Relaxed structures from a DFT study of the etch step (*N)2(*NH)Si(OH) + H2O(g) + NH3(g) → (*N)2Si(OH)2···*NH2 + NH3(g) (H2O adding across the Si-N back bond (to *NH), with NH3 as the proton's relay) on β-Si3N4(0001) with 6.0 NH2 and 6.0 NH per nm²

They can include metastable forms, forms that only their symmetry keeps from distorting, and reference structures, such as a clean host or a free molecule. Many lattices were held, and may come from another functional. Learned potentials proposed many of the starting structures, and made any amorphous part.

A slab (49 H, 69 N, 2 O and 45 Si atoms), relaxed in r2SCAN+rVV10 with the first 60 atoms held:
165
Lattice="13.1581 0 0 -6.5791 11.3953 0 0 0 25" pbc="T T F"
H 10.907 0.976 6
H 6.859 1.361 6
H 1.971 1.461 6
H 4.328 4.775 6
H 0.28 5.159 6
H 8.55 5.26 6
H -2.251 8.573 6
H 6.859 8.958 6
H 1.971 9.058 6
H 4.546 1.866 6.36
H -0.657 2.727 6.36
H 9.269 3.005 6.359
H -2.033 5.664 6.36
H 5.922 6.525 6.36
H 2.689 6.803 6.359
H 4.546 9.463 6.36
H -0.657 10.323 6.36
H -3.89 10.602 6.359
N 8.772 0 7.197
Si 10.487 0.212 7.197
Si 7.731 1.379 7.197
Si 1.52 2.207 7.197
N -0.203 2.392 7.197
N 4.609 2.426 7.197
N 8.752 2.779 7.197
N 2.193 3.798 7.197
Si 3.908 4.011 7.197
Si 1.152 5.177 7.197
Si 8.099 6.006 7.197
N -1.97 6.225 7.197
N 6.376 6.191 7.197
N 2.173 6.577 7.197
N -4.386 7.597 7.197
Si -2.672 7.809 7.197
Si 7.731 8.975 7.197
Si 1.52 9.804 7.197
N -0.203 9.989 7.197
N 4.609 10.023 7.197
N -4.406 10.375 7.197
N 4.386 0 8.649
N 10.985 1.02 8.649
N 1.97 1.372 8.649
N 6.783 1.406 8.649
Si 5.059 1.591 8.649
Si -1.152 2.42 8.649
Si 9.251 3.586 8.649
N -2.193 3.799 8.649
N 4.406 4.818 8.649
N 0.203 5.205 8.649
N 8.549 5.171 8.649
Si -1.52 5.389 8.649
Si 5.427 6.218 8.649
Si 2.672 7.384 8.649
N 4.386 7.597 8.649
N -2.173 8.617 8.649
N 1.97 8.969 8.649
N 6.782 9.003 8.649
Si 5.059 9.188 8.649
Si -1.152 10.017 8.649
Si -3.908 11.183 8.649
Si 10.485 0.196 10.092
Si 7.733 1.385 10.099
N -0.217 2.395 10.081
N 4.627 2.417 10.091
N 8.758 2.788 10.092
N 2.197 3.79 10.129
Si 3.909 3.995 10.1
Si 1.168 5.172 10.093
Si 8.085 6.01 10.096
N -1.967 6.208 10.094
N 6.362 6.191 10.096
N 2.178 6.588 10.093
N -4.386 7.599 10.139
Si -2.664 7.799 10.099
Si 7.745 9 10.101
Si 1.502 9.799 10.1
N -0.219 9.987 10.094
N 4.618 10.009 10.096
N -4.392 10.392 10.097
N 2.188 11.389 10.13
Si 1.516 2.181 10.165
N 10.965 1.007 11.543
Si -1.149 2.39 11.524
Si 9.251 3.593 11.545
N 0.218 5.202 11.544
Si -1.495 5.372 11.54
Si -1.17 10.018 11.549
N 4.381 0.007 11.644
N 1.906 1.388 11.635
N 6.793 1.416 11.553
Si 5.067 1.594 11.557
N 4.408 4.805 11.552
N 8.538 5.169 11.553
Si 5.412 6.201 11.553
Si 2.666 7.393 11.553
N -2.159 8.598 11.552
N 1.954 8.971 11.557
N 6.798 9.02 11.56
Si 5.077 9.18 11.553
Si -3.936 11.253 11.557
N 10.967 3.787 11.661
N 4.386 7.596 11.652
N -0.19 2.361 12.909
N 4.597 2.461 12.948
N 8.743 2.724 12.936
N 6.427 6.223 12.935
N -2.004 6.255 12.913
N 2.17 6.516 12.937
N -0.156 10.027 12.933
N 4.563 10.047 12.94
N -4.345 10.278 12.934
Si 10.477 0.221 12.995
Si 7.709 1.355 13.015
Si 3.891 4.012 13.009
Si 1.162 5.131 12.991
Si 8.117 6.012 12.995
Si -2.668 7.819 13.005
Si 7.732 8.951 13.014
Si 1.537 9.808 13.013
N 8.777 0.006 13.192
N 2.201 3.79 13.191
N -4.372 7.585 13.195
Si 1.45 2.228 13.422
H -3.51 10.087 13.497
H 4.073 1.821 13.558
H 9.504 2.65 13.603
H -2.354 5.643 13.636
H 2.951 6.422 13.592
H 6.089 6.903 13.618
H 4.115 9.416 13.608
H -0.484 10.729 13.599
H -0.696 2.8 13.662
H 2.298 0.241 13.927
O 2.467 1.163 14.232
N 6.715 1.285 14.419
N 4.325 4.944 14.41
N 0.152 5.197 14.445
N -2.221 8.715 14.407
N 6.726 8.89 14.421
N 2.11 8.973 14.415
N 10.972 1.076 14.462
H 5.966 1.959 14.517
H 8.122 4.225 14.471
N 8.592 5.131 14.456
H 1.874 7.993 14.498
H -1.257 8.992 14.53
H 6.032 9.623 14.492
H 11.983 1.085 14.606
H 5.307 5.132 14.557
H -0.09 6.157 14.676
H -1.168 4.381 14.856
H 11.038 2.881 15.001
H 10.211 4.38 15.049
O 0.748 2.593 15.113
H 0.696 4.749 15.185
H 10.54 0.607 15.256
H 7.157 1.042 15.293
N -2.057 3.883 15.307
H 3.884 4.6 15.255
H 8.273 5.672 15.258
H -2.693 8.505 15.274
H 7.252 8.812 15.283
H 1.998 9.465 15.291
H 1.342 2.146 15.72
H -1.924 3.889 16.313

A slab (49 H, 69 N, 2 O and 45 Si atoms), relaxed in r2SCAN+rVV10 with the first 60 atoms held:
165
Lattice="13.1581 0 0 -6.5791 11.3953 0 0 0 25" pbc="T T F"
H 10.907 0.976 6
H 6.859 1.361 6
H 1.971 1.461 6
H 4.328 4.775 6
H 0.28 5.159 6
H 8.55 5.26 6
H -2.251 8.573 6
H 6.859 8.958 6
H 1.971 9.058 6
H 4.546 1.866 6.36
H -0.657 2.727 6.36
H 9.269 3.005 6.359
H -2.033 5.664 6.36
H 5.922 6.525 6.36
H 2.689 6.803 6.359
H 4.546 9.463 6.36
H -0.657 10.323 6.36
H -3.89 10.602 6.359
N 8.772 0 7.197
Si 10.487 0.212 7.197
Si 7.731 1.379 7.197
Si 1.52 2.207 7.197
N -0.203 2.392 7.197
N 4.609 2.426 7.197
N 8.752 2.779 7.197
N 2.193 3.798 7.197
Si 3.908 4.011 7.197
Si 1.152 5.177 7.197
Si 8.099 6.006 7.197
N -1.97 6.225 7.197
N 6.376 6.191 7.197
N 2.173 6.577 7.197
N -4.386 7.597 7.197
Si -2.672 7.809 7.197
Si 7.731 8.975 7.197
Si 1.52 9.804 7.197
N -0.203 9.989 7.197
N 4.609 10.023 7.197
N -4.406 10.375 7.197
N 4.386 0 8.649
N 10.985 1.02 8.649
N 1.97 1.372 8.649
N 6.783 1.406 8.649
Si 5.059 1.591 8.649
Si -1.152 2.42 8.649
Si 9.251 3.586 8.649
N -2.193 3.799 8.649
N 4.406 4.818 8.649
N 0.203 5.205 8.649
N 8.549 5.171 8.649
Si -1.52 5.389 8.649
Si 5.427 6.218 8.649
Si 2.672 7.384 8.649
N 4.386 7.597 8.649
N -2.173 8.617 8.649
N 1.97 8.969 8.649
N 6.782 9.003 8.649
Si 5.059 9.188 8.649
Si -1.152 10.017 8.649
Si -3.908 11.183 8.649
Si 10.494 0.191 10.098
Si 7.744 1.377 10.094
N -0.22 2.402 10.083
N 4.625 2.418 10.089
N 8.761 2.787 10.094
N 2.194 3.778 10.136
Si 3.908 3.997 10.098
Si 1.166 5.168 10.096
Si 8.083 6.015 10.096
N -1.953 6.22 10.094
N 6.361 6.194 10.091
N 2.172 6.583 10.09
N -4.384 7.603 10.132
Si -2.663 7.804 10.101
Si 7.744 9.001 10.102
Si 1.502 9.799 10.101
N -0.221 9.992 10.095
N 4.623 10.008 10.093
N -4.395 10.401 10.106
N 2.2 11.386 10.118
Si 1.509 2.179 10.164
N 6.816 1.399 11.544
Si -1.214 2.42 11.474
Si 9.23 3.609 11.547
N 4.383 4.824 11.538
Si -1.491 5.389 11.544
Si 5.403 6.207 11.542
Si 5.077 9.172 11.547
N 4.386 0.023 11.648
N 10.996 0.99 11.562
Si 5.1 1.608 11.551
N 10.947 3.813 11.616
N 0.223 5.169 11.556
N 8.525 5.18 11.553
Si 2.66 7.392 11.551
N 4.378 7.595 11.634
N -2.165 8.604 11.557
N 1.943 8.964 11.553
N 6.797 9.018 11.557
Si -1.169 10.024 11.555
Si -3.924 11.23 11.582
N 1.865 1.361 11.662
N -0.243 2.464 12.929
N 4.706 2.527 12.922
N 8.757 2.729 12.934
N -2.007 6.245 12.929
N 6.407 6.225 12.923
N 2.171 6.51 12.935
N -0.163 10.02 12.94
N 4.567 10.018 12.934
Si 10.479 0.184 13.034
Si 7.73 1.359 13.014
Si 3.913 4.026 13.006
Si 1.183 5.125 13.011
Si 8.094 6.013 13.004
Si -2.677 7.812 13.009
Si 7.722 8.945 13.019
Si 1.532 9.805 13.012
N -4.363 10.281 12.958
N 2.196 11.394 13.143
N 2.211 3.754 13.2
N 8.777 7.584 13.179
Si 1.585 2.134 13.36
H -0.432 3.347 13.434
H -3.537 10.074 13.53
H -0.748 1.807 13.561
H 4.261 1.873 13.583
H -2.381 5.612 13.631
H 2.932 6.467 13.616
H 6.061 6.89 13.616
H 4.121 9.383 13.599
H -0.486 10.715 13.616
H 9.376 2.881 13.724
H 2.567 0.295 14.113
O 2.83 1.23 14.132
N 6.764 1.282 14.438
N 0.138 5.032 14.386
N 4.312 4.957 14.414
N -2.24 8.716 14.414
N 6.717 8.857 14.422
N 2.112 8.986 14.414
N 11.092 0.866 14.472
N 8.582 5.178 14.457
H -1.266 8.959 14.535
H 6.007 9.568 14.527
H 6.073 2.002 14.597
H 8.114 4.288 14.597
H 5.291 5.142 14.583
H -0.45 5.824 14.603
H 1.808 8.04 14.591
H 11.958 0.542 14.881
O 0.776 2.066 14.945
H 10.74 1.676 14.984
H 0.569 4.617 15.203
H 7.262 1.027 15.28
H 3.851 4.623 15.252
H 8.408 5.772 15.262
H -2.671 8.417 15.278
H 7.232 8.727 15.284
H 2.157 9.542 15.257
H 10.241 4.25 15.486
H 1.447 1.781 15.571
H -1.43 3.566 15.664
N 10.74 3.453 15.88
H 10.641 3.486 16.888

A slab (49 H, 69 N, 2 O and 45 Si atoms), relaxed in r2SCAN+rVV10 with the first 60 atoms held:
165
Lattice="13.1581 0 0 -6.5791 11.3953 0 0 0 25" pbc="T T F"
H 10.907 0.976 6
H 6.859 1.361 6
H 1.971 1.461 6
H 4.328 4.775 6
H 0.28 5.159 6
H 8.55 5.26 6
H -2.251 8.573 6
H 6.859 8.958 6
H 1.971 9.058 6
H 4.546 1.866 6.36
H -0.657 2.727 6.36
H 9.269 3.005 6.359
H -2.033 5.664 6.36
H 5.922 6.525 6.36
H 2.689 6.803 6.359
H 4.546 9.463 6.36
H -0.657 10.323 6.36
H -3.89 10.602 6.359
N 8.772 0 7.197
Si 10.487 0.212 7.197
Si 7.731 1.379 7.197
Si 1.52 2.207 7.197
N -0.203 2.392 7.197
N 4.609 2.426 7.197
N 8.752 2.779 7.197
N 2.193 3.798 7.197
Si 3.908 4.011 7.197
Si 1.152 5.177 7.197
Si 8.099 6.006 7.197
N -1.97 6.225 7.197
N 6.376 6.191 7.197
N 2.173 6.577 7.197
N -4.386 7.597 7.197
Si -2.672 7.809 7.197
Si 7.731 8.975 7.197
Si 1.52 9.804 7.197
N -0.203 9.989 7.197
N 4.609 10.023 7.197
N -4.406 10.375 7.197
N 4.386 0 8.649
N 10.985 1.02 8.649
N 1.97 1.372 8.649
N 6.783 1.406 8.649
Si 5.059 1.591 8.649
Si -1.152 2.42 8.649
Si 9.251 3.586 8.649
N -2.193 3.799 8.649
N 4.406 4.818 8.649
N 0.203 5.205 8.649
N 8.549 5.171 8.649
Si -1.52 5.389 8.649
Si 5.427 6.218 8.649
Si 2.672 7.384 8.649
N 4.386 7.597 8.649
N -2.173 8.617 8.649
N 1.97 8.969 8.649
N 6.782 9.003 8.649
Si 5.059 9.188 8.649
Si -1.152 10.017 8.649
Si -3.908 11.183 8.649
N 8.775 0.001 10.126
Si 10.495 0.201 10.101
Si 7.741 1.39 10.102
Si 1.503 2.209 10.096
N -0.221 2.393 10.095
N 4.618 2.414 10.094
N 8.758 2.795 10.096
N 2.193 3.797 10.126
Si 3.912 4 10.102
Si 1.157 5.187 10.104
Si 8.083 6.005 10.102
N -1.961 6.212 10.096
N 6.357 6.191 10.097
N 2.181 6.588 10.093
N 8.77 7.596 10.13
Si -2.666 7.796 10.1
Si 7.739 8.987 10.102
Si 1.509 9.808 10.099
N -0.217 9.987 10.092
N 4.62 10.011 10.094
N -4.394 10.387 10.097
N 1.949 1.373 11.545
Si 5.084 1.587 11.55
Si 2.668 7.402 11.547
N 1.959 8.977 11.55
N 4.391 -0.001 11.646
N 10.992 1.003 11.555
N 6.8 1.409 11.555
Si -1.166 2.411 11.559
Si 9.24 3.604 11.561
N 4.402 4.803 11.558
N 0.218 5.213 11.557
N 8.527 5.179 11.559
Si -1.501 5.385 11.559
Si 5.412 6.205 11.559
N -2.175 8.604 11.553
N 6.799 9.033 11.561
Si 5.075 9.189 11.557
Si -1.159 10.002 11.552
Si -3.904 11.203 11.552
N 10.961 3.8 11.651
N 4.387 7.6 11.651
N -0.159 2.421 12.941
N 4.582 2.464 12.921
N 8.738 2.73 12.942
N 6.417 6.231 12.944
N -2.012 6.255 12.937
N 2.156 6.526 12.922
N -0.157 10.005 12.935
N 4.562 10.053 12.938
Si 10.474 0.232 13.019
Si 7.716 1.363 13.031
Si 1.533 2.219 12.999
Si 3.889 4.017 13.023
Si 1.132 5.159 13.037
Si 8.115 6.017 13.021
Si -2.678 7.821 13.015
Si 7.724 8.973 13.024
Si 1.538 9.806 13.011
N -4.392 10.352 12.974
N 2.189 3.793 13.17
N -4.387 7.611 13.175
N 2.193 11.393 13.173
H 9.487 2.695 13.634
H -0.489 3.116 13.615
H -2.407 5.623 13.635
H 6.099 6.942 13.606
H 4.155 9.417 13.624
H -3.575 10.186 13.576
H -0.485 10.702 13.607
H 4.367 1.852 13.702
H 2.807 6.665 13.685
H 1.909 0.378 14.095
O 1.987 1.337 14.321
N 10.905 1.135 14.423
N 6.744 1.237 14.443
N 0.175 5.088 14.448
N 8.678 5.191 14.428
N -2.257 8.748 14.411
N 6.716 8.901 14.425
N 2.082 8.968 14.43
N 4.391 4.729 14.518
H 5.302 5.172 14.528
H -1.282 8.975 14.55
H 11.882 1.347 14.577
H 8.351 4.245 14.571
H -0.501 5.81 14.643
H 1.635 8.082 14.631
H 6.056 9.657 14.55
H 6.056 1.911 14.749
H 3.717 5.26 15.052
H 7.196 0.816 15.242
H 10.442 0.849 15.276
H 0.59 4.671 15.285
H 8.614 5.731 15.281
H -2.698 8.45 15.271
H 7.223 8.717 15.283
H 2.088 9.551 15.258
H 3.405 1.881 15.584
H 4.272 3.149 15.615
O 4.156 2.278 16.055
H 1.084 2.542 16.197
N 1.309 3.37 16.745
H 2.291 3.253 16.986
H 0.781 3.307 17.609

A slab (49 H, 69 N, 2 O and 45 Si atoms), relaxed in r2SCAN+rVV10 with the first 60 atoms held:
165
Lattice="13.1581 0 0 -6.5791 11.3953 0 0 0 25" pbc="T T F"
H 10.907 0.976 6
H 6.859 1.361 6
H 1.971 1.461 6
H 4.328 4.775 6
H 0.28 5.159 6
H 8.55 5.26 6
H -2.251 8.573 6
H 6.859 8.958 6
H 1.971 9.058 6
H 4.546 1.866 6.36
H -0.657 2.727 6.36
H 9.269 3.005 6.359
H -2.033 5.664 6.36
H 5.922 6.525 6.36
H 2.689 6.803 6.359
H 4.546 9.463 6.36
H -0.657 10.323 6.36
H -3.89 10.602 6.359
N 8.772 0 7.197
Si 10.487 0.212 7.197
Si 7.731 1.379 7.197
Si 1.52 2.207 7.197
N -0.203 2.392 7.197
N 4.609 2.426 7.197
N 8.752 2.779 7.197
N 2.193 3.798 7.197
Si 3.908 4.011 7.197
Si 1.152 5.177 7.197
Si 8.099 6.006 7.197
N -1.97 6.225 7.197
N 6.376 6.191 7.197
N 2.173 6.577 7.197
N -4.386 7.597 7.197
Si -2.672 7.809 7.197
Si 7.731 8.975 7.197
Si 1.52 9.804 7.197
N -0.203 9.989 7.197
N 4.609 10.023 7.197
N -4.406 10.375 7.197
N 4.386 0 8.649
N 10.985 1.02 8.649
N 1.97 1.372 8.649
N 6.783 1.406 8.649
Si 5.059 1.591 8.649
Si -1.152 2.42 8.649
Si 9.251 3.586 8.649
N -2.193 3.799 8.649
N 4.406 4.818 8.649
N 0.203 5.205 8.649
N 8.549 5.171 8.649
Si -1.52 5.389 8.649
Si 5.427 6.218 8.649
Si 2.672 7.384 8.649
N 4.386 7.597 8.649
N -2.173 8.617 8.649
N 1.97 8.969 8.649
N 6.782 9.003 8.649
Si 5.059 9.188 8.649
Si -1.152 10.017 8.649
Si -3.908 11.183 8.649
N 8.773 0 10.131
Si 10.494 0.2 10.101
Si 7.739 1.39 10.101
Si 1.504 2.21 10.093
N -0.221 2.393 10.094
N 4.616 2.413 10.095
N 8.759 2.794 10.095
N 2.192 3.798 10.125
Si 3.914 4 10.104
Si 1.159 5.19 10.102
Si 8.084 6.007 10.101
N -1.962 6.213 10.095
N 6.36 6.191 10.095
N 2.182 6.591 10.095
N -4.387 7.598 10.131
Si -2.666 7.797 10.101
Si 7.737 8.987 10.103
Si 1.508 9.803 10.102
N -0.218 9.988 10.093
N 4.62 10.01 10.095
N -4.393 10.385 10.096
N 1.946 1.37 11.54
N 4.389 0 11.647
N 10.99 1.003 11.555
N 6.795 1.417 11.554
Si 5.077 1.589 11.555
Si -1.166 2.409 11.555
Si 9.244 3.606 11.557
N -2.194 3.8 11.649
N 4.412 4.799 11.557
N 0.215 5.217 11.555
N 8.535 5.182 11.556
Si -1.503 5.386 11.557
Si 5.416 6.204 11.558
Si 2.67 7.398 11.558
N 4.389 7.598 11.646
N -2.171 8.603 11.554
N 1.952 8.971 11.556
N 6.8 9.036 11.562
Si 5.075 9.186 11.558
Si -1.159 10.005 11.553
Si -3.906 11.2 11.551
N -0.16 2.423 12.939
N 4.563 2.454 12.934
N 8.748 2.729 12.937
N 6.426 6.224 12.935
N -2.007 6.252 12.941
N 2.178 6.521 12.939
N -0.158 10.017 12.937
N 4.557 10.051 12.938
Si 10.469 0.228 13.015
Si 7.721 1.366 13.019
Si 1.534 2.222 12.988
Si 3.901 4.032 13.031
Si 1.148 5.159 13.017
Si 8.119 6.019 13.018
Si -2.674 7.821 13.017
Si 7.723 8.971 13.028
Si 1.537 9.804 13.019
N -4.391 10.352 12.975
N 8.766 0 13.177
N 2.193 3.791 13.155
N -4.381 7.612 13.177
H 9.504 2.683 13.622
H -0.482 3.129 13.603
H -2.421 5.622 13.63
H 2.94 6.454 13.619
H 6.073 6.881 13.631
H 4.131 9.417 13.617
H -3.574 10.186 13.576
H -0.495 10.701 13.615
H 4.248 1.823 13.666
H 1.929 0.393 14.108
O 1.994 1.355 14.32
N 10.904 1.139 14.417
N 6.727 1.295 14.431
N 4.307 4.924 14.438
N 0.166 5.071 14.44
N 8.686 5.188 14.424
N -2.245 8.743 14.414
N 6.719 8.901 14.427
N 2.103 8.975 14.422
H 11.886 1.348 14.539
H 8.364 4.237 14.548
H 6.037 9.638 14.546
H 6.116 2.079 14.62
H 5.281 5.132 14.603
H -0.47 5.842 14.601
H 1.82 8.014 14.553
H -1.266 8.955 14.552
H 10.489 0.809 15.279
H 7.226 1.021 15.268
H 3.837 4.589 15.279
H 0.721 4.873 15.267
H 8.592 5.717 15.282
H -2.686 8.442 15.273
H 7.211 8.709 15.29
H 2.052 9.501 15.284
H 2.762 2.601 15.794
H 0.384 1.904 16.021
H -0.619 3.191 16.08
O 2.794 3.279 16.486
N 0.009 2.621 16.64
H 1.876 3.246 16.82
H -0.547 2.158 17.35

A slab (49 H, 69 N, 2 O and 45 Si atoms), relaxed in r2SCAN+rVV10 with the first 60 atoms held:
165
Lattice="13.1581 0 0 -6.5791 11.3953 0 0 0 25" pbc="T T F"
H 10.907 0.976 6
H 6.859 1.361 6
H 1.971 1.461 6
H 4.328 4.775 6
H 0.28 5.159 6
H 8.55 5.26 6
H -2.251 8.573 6
H 6.859 8.958 6
H 1.971 9.058 6
H 4.546 1.866 6.36
H -0.657 2.727 6.36
H 9.269 3.005 6.359
H -2.033 5.664 6.36
H 5.922 6.525 6.36
H 2.689 6.803 6.359
H 4.546 9.463 6.36
H -0.657 10.323 6.36
H -3.89 10.602 6.359
N 8.772 0 7.197
Si 10.487 0.212 7.197
Si 7.731 1.379 7.197
Si 1.52 2.207 7.197
N -0.203 2.392 7.197
N 4.609 2.426 7.197
N 8.752 2.779 7.197
N 2.193 3.798 7.197
Si 3.908 4.011 7.197
Si 1.152 5.177 7.197
Si 8.099 6.006 7.197
N -1.97 6.225 7.197
N 6.376 6.191 7.197
N 2.173 6.577 7.197
N -4.386 7.597 7.197
Si -2.672 7.809 7.197
Si 7.731 8.975 7.197
Si 1.52 9.804 7.197
N -0.203 9.989 7.197
N 4.609 10.023 7.197
N -4.406 10.375 7.197
N 4.386 0 8.649
N 10.985 1.02 8.649
N 1.97 1.372 8.649
N 6.783 1.406 8.649
Si 5.059 1.591 8.649
Si -1.152 2.42 8.649
Si 9.251 3.586 8.649
N -2.193 3.799 8.649
N 4.406 4.818 8.649
N 0.203 5.205 8.649
N 8.549 5.171 8.649
Si -1.52 5.389 8.649
Si 5.427 6.218 8.649
Si 2.672 7.384 8.649
N 4.386 7.597 8.649
N -2.173 8.617 8.649
N 1.97 8.969 8.649
N 6.782 9.003 8.649
Si 5.059 9.188 8.649
Si -1.152 10.017 8.649
Si -3.908 11.183 8.649
N 8.772 0 10.133
Si 10.493 0.2 10.101
Si 7.738 1.391 10.103
Si 1.504 2.21 10.094
N -0.221 2.392 10.095
N 4.618 2.412 10.096
N 8.759 2.794 10.096
N 2.193 3.798 10.123
Si 3.913 3.999 10.103
Si 1.16 5.189 10.101
Si 8.084 6.006 10.102
N -1.962 6.213 10.094
N 6.36 6.188 10.096
N 2.183 6.59 10.093
N 8.77 7.597 10.132
Si -2.667 7.797 10.1
Si 7.738 8.987 10.102
Si 1.507 9.804 10.102
N -0.218 9.989 10.094
N 4.619 10.01 10.094
N -4.394 10.385 10.096
N 1.944 1.371 11.54
N 4.387 0 11.649
N 10.99 1.003 11.557
N 6.795 1.421 11.558
Si 5.076 1.589 11.558
Si -1.165 2.411 11.557
Si 9.247 3.606 11.557
N -2.193 3.801 11.65
N 4.411 4.795 11.56
N 0.218 5.217 11.55
N 8.534 5.179 11.558
Si -1.498 5.388 11.556
Si 5.416 6.199 11.56
Si 2.669 7.397 11.555
N 4.389 7.593 11.644
N -2.175 8.606 11.553
N 1.954 8.972 11.554
N 6.798 9.031 11.56
Si 5.075 9.18 11.554
Si -1.162 10.005 11.553
Si -3.909 11.201 11.551
N -0.164 2.418 12.944
N 4.556 2.451 12.939
N 8.755 2.725 12.938
N 6.423 6.214 12.941
N -2.008 6.259 12.932
N 2.172 6.523 12.934
N -0.158 10.016 12.935
N 4.553 10.04 12.934
Si 10.472 0.219 13.011
Si 7.724 1.363 13.021
Si 1.53 2.22 12.992
Si 3.887 4.024 13.026
Si 1.139 5.164 13.023
Si 8.119 6.016 13.019
Si -2.677 7.822 13.015
Si 7.721 8.969 13.026
Si 1.536 9.801 13.018
N -4.396 10.347 12.971
N 2.184 3.792 13.153
N -4.384 7.61 13.178
N 2.19 11.393 13.181
H 9.502 2.696 13.632
H -0.486 3.118 13.616
H -2.38 5.627 13.64
H 2.924 6.475 13.623
H 6.076 6.881 13.632
H 4.124 9.406 13.61
H -3.583 10.194 13.579
H -0.496 10.698 13.616
H 4.204 1.821 13.656
H 1.906 0.397 14.128
O 2.008 1.358 14.315
N 10.946 1.088 14.44
N 6.725 1.296 14.429
N 4.295 4.916 14.44
N 0.161 5.088 14.429
N 8.689 5.188 14.428
N -2.248 8.74 14.415
N 6.715 8.897 14.425
N 2.098 8.972 14.424
H 11.946 1.247 14.515
H 6.034 9.636 14.537
H 6.082 2.06 14.589
H 8.352 4.244 14.569
H 5.266 5.121 14.626
H 1.803 8.014 14.556
H -1.27 8.949 14.558
H -0.414 5.886 14.656
H 0.617 4.665 15.239
H 10.608 0.627 15.279
H 7.214 1.043 15.278
H 3.794 4.636 15.275
H 8.609 5.731 15.279
H -2.699 8.449 15.272
H 7.216 8.729 15.288
H 2.03 9.501 15.284
H 11.041 2.841 15.786
H 1.485 2.455 15.902
H -1.687 4.341 16.23
O 1.217 3.163 16.509
N -1.684 3.374 16.539
H 0.249 3.061 16.619
H 10.861 3.314 17.345

A slab (46 H, 68 N, 2 O and 45 Si atoms), relaxed in r2SCAN+rVV10 with the first 60 atoms held:
161
Lattice="13.1581 0 0 -6.5791 11.3953 0 0 0 25" pbc="T T F"
H 10.907 0.976 6
H 6.859 1.361 6
H 1.971 1.461 6
H 4.328 4.775 6
H 0.28 5.159 6
H 8.55 5.26 6
H -2.251 8.573 6
H 6.859 8.958 6
H 1.971 9.058 6
H 4.546 1.866 6.36
H -0.657 2.727 6.36
H 9.269 3.005 6.359
H -2.033 5.664 6.36
H 5.922 6.525 6.36
H 2.689 6.803 6.359
H 4.546 9.463 6.36
H -0.657 10.323 6.36
H -3.89 10.602 6.359
N 8.772 0 7.197
Si 10.487 0.212 7.197
Si 7.731 1.379 7.197
Si 1.52 2.207 7.197
N -0.203 2.392 7.197
N 4.609 2.426 7.197
N 8.752 2.779 7.197
N 2.193 3.798 7.197
Si 3.908 4.011 7.197
Si 1.152 5.177 7.197
Si 8.099 6.006 7.197
N -1.97 6.225 7.197
N 6.376 6.191 7.197
N 2.173 6.577 7.197
N -4.386 7.597 7.197
Si -2.672 7.809 7.197
Si 7.731 8.975 7.197
Si 1.52 9.804 7.197
N -0.203 9.989 7.197
N 4.609 10.023 7.197
N -4.406 10.375 7.197
N 4.386 0 8.649
N 10.985 1.02 8.649
N 1.97 1.372 8.649
N 6.783 1.406 8.649
Si 5.059 1.591 8.649
Si -1.152 2.42 8.649
Si 9.251 3.586 8.649
N -2.193 3.799 8.649
N 4.406 4.818 8.649
N 0.203 5.205 8.649
N 8.549 5.171 8.649
Si -1.52 5.389 8.649
Si 5.427 6.218 8.649
Si 2.672 7.384 8.649
N 4.386 7.597 8.649
N -2.173 8.617 8.649
N 1.97 8.969 8.649
N 6.782 9.003 8.649
Si 5.059 9.188 8.649
Si -1.152 10.017 8.649
Si -3.908 11.183 8.649
Si 10.5 0.19 10.1
Si 7.748 1.374 10.091
N -0.221 2.402 10.082
N 4.625 2.42 10.087
N 8.758 2.785 10.088
N 2.191 3.776 10.141
Si 3.907 4 10.1
Si 1.163 5.168 10.1
Si 8.079 6.015 10.097
N -1.949 6.223 10.092
N 6.356 6.193 10.094
N 2.172 6.583 10.091
N -4.384 7.601 10.131
Si -2.663 7.805 10.101
Si 7.744 8.998 10.102
Si 1.505 9.796 10.103
N -0.218 9.99 10.094
N 4.627 10.008 10.096
N -4.391 10.396 10.103
N 2.206 11.383 10.126
Si 1.507 2.178 10.161
N 6.819 1.388 11.539
Si 5.106 1.614 11.547
Si -1.22 2.436 11.47
Si 9.218 3.613 11.539
N 4.367 4.832 11.542
Si -1.495 5.394 11.545
N 4.391 0.027 11.646
N 11.004 0.995 11.567
N 10.933 3.821 11.604
N 0.222 5.168 11.56
N 8.513 5.18 11.551
Si 5.402 6.205 11.551
Si 2.663 7.384 11.556
N 4.38 7.599 11.644
N -2.165 8.606 11.556
N 1.945 8.959 11.557
N 6.8 9.018 11.559
Si 5.081 9.175 11.552
Si -1.167 10.024 11.554
Si -3.915 11.215 11.579
N 1.865 1.344 11.655
N -0.238 2.522 12.908
N 4.745 2.55 12.911
N 8.75 2.723 12.922
N -2.014 6.243 12.932
N 6.408 6.216 12.933
N 2.178 6.489 12.934
N -0.161 10.02 12.939
N 4.576 10.038 12.934
Si 10.471 0.195 13.028
Si 7.724 1.356 13.011
Si 3.908 4.021 13.014
Si 1.184 5.105 13.019
Si 8.098 6.005 13.015
Si -2.68 7.812 13.008
Si 7.725 8.949 13.023
Si 1.532 9.797 13.017
N -4.359 10.283 12.958
N 2.201 3.72 13.229
N 8.774 7.583 13.182
N 2.192 11.389 13.169
Si 1.595 2.071 13.327
H -0.393 3.432 13.382
H -3.54 10.08 13.541
H -0.755 1.939 13.573
H 4.312 1.897 13.584
H 9.46 2.791 13.644
H -2.442 5.606 13.606
H 2.939 6.449 13.616
H 6.06 6.88 13.625
H 4.169 9.404 13.622
H -0.49 10.714 13.612
O 2.925 1.281 14.13
H 2.71 0.34 14.174
N 6.759 1.277 14.436
N 0.129 5.015 14.379
N 4.301 4.955 14.421
N 8.653 5.161 14.424
N -2.24 8.721 14.412
N 6.719 8.873 14.426
N 2.102 8.963 14.414
N 10.975 1.002 14.467
H -1.261 8.949 14.526
H 6.083 2.004 14.622
H 8.255 4.244 14.584
H 5.28 5.139 14.593
H -0.54 5.749 14.556
H 1.801 8.008 14.557
H 6.071 9.637 14.562
O 0.714 1.665 14.802
H 11.893 0.886 14.887
H 10.277 1.185 15.172
H 0.49 4.58 15.216
H 7.215 0.94 15.271
H 3.837 4.625 15.258
H 8.601 5.721 15.267
H -2.655 8.399 15.276
H 7.235 8.689 15.278
H 2.1 9.494 15.274
H 1.363 1.373 15.448
